Computed values

r2SCAN gives zb-AlN:Li,P with Li on 8.33% and P on 8.33% of cation sites (zero pressure, one Al40Li4P4N48 SQS) (remark: not checked against measurements) an a-axis length of 4.354 Å.

HSE06 predicts that C on N's site beside a vacancy of N in free-standing monolayer h-BN (remark: such sites, shapes and spins missed their lab check) has a μ_spin, net, at charge +1 of 1 μB, a minimum C–B distance for defect charge +1 of 1.50 Å, a Bader charge on C (q = +1) of -2.12 e, a μ_spin, net, at charge 0 of 0.0 μB, a minimum C–B distance for defect charge 0 of 1.42 Å and a Bader charge on C (q = 0) of -2.61 e.

rev-vdW-DF2 gives an ordered monolayer of the phosphonic acid C12H24F3O3P (R-PO(OH)2 → RPO3H* + ½ H2, R = 12,12,12-trifluorododecyl) on bare (110)-oriented tantalum surface (remark: this kind of calculation missed its lab check) a grafting density σ with minimum energy per molecule (σ = 3.26, 3.72 or 4.35) of 3.26 molecules/nm².

RPBE at r2SCAN's lattice predicts that a fluorine-on-nitrogen substitution neighboring a gallium vacancy defect in wurtzite GaN in P6_3mc, No. 186 (defect charge +1, Cs point symmetry) (remark: the ground state's spin is unsure) has an average distance between the defect F atom and 3 neighboring Ga atoms of 2.102 Å.

ωB97X-D3(BJ) gives the gas-phase reaction Hf(CH3O)(MeCp)2(CH3) + cyclo[NHSiH2NHSiH2] → Hf(NHSiH2NHSiH2(cyclo[C(CH3)CHCHCHCH]))(CH3O)(MeCp)(CH3) (second reactant: a molecular model of a silazane ring of two Si; surface modeled: silicon nitride) (remark: another of the model's groups binds in the highest saddle, which may lie too low; a structure keeps a stray imaginary mode) an activation entropy at 298 K and 1 bar relative to the separated reactants on the singlet surface of -201.1 J/(mol K) and a ZPE correction to the singlet barrier height measured from the isolated reactants of 6.8 kJ/mol.

HSE06 ΔSCF on r2SCAN+rVV10 geometries gives a C atom (in a molecule with no bond to the surface; bonded to 3 C and Pt) of intact adsorbed Pt(MeCp)Me3 on amorphous Al2O3 with 7.2 OH per nm² (coverage 0.90 per nm²) (remark: its lab check passed, but had no case like this; one small patch, and a learned potential made the glass; the surface is metastable, as it has a lower form) a BE(C 1s) relative to E_vac of the surface prior to adsorption (single-line experimental calibration) of 289.89 eV.

r2SCAN gives an In atom (bonded to 5 O and 1 H; to 5 O without the defect; 2.08 Å from the defect) at interstitial H (charge -1; as H on metal; nearest metals Zn at 1.9 Å, Ga at 2.0 Å, In at 2.1 Å, In at 3.1 Å and In at 3.1 Å) in amorphous In-Ga-Zn-O (In:Ga:Zn = 10:1:1) (remark: such values missed their lab check, which had only other elements; a learned potential made the glass; usually not the lowest form at this charge; the sign means little, as η is near 1) a ¹¹⁵In quadrupole coupling C_Q (eQV_zz/h) of -119 MHz and a quadrupolar asymmetry of 0.91.

binary-encounter-Bethe (BEB) theory on G0W0 levels//ωB97X-D3(BJ) predicts that gaseous Cu(OAc)2 (name: bis(acetato)copper) (remark: not checked against measurements) has an electron-impact TICS at 12 eV of 0.196 Å², an electron-impact TICS at 15 eV of 1.37 Å², an electron-impact TICS at 20 eV of 4.65 Å², an electron-impact TICS at 30 eV of 10.1 Å², an electron-impact TICS at 50 eV of 15.7 Å² and an electron-impact TICS at 70 eV of 17.6 Å².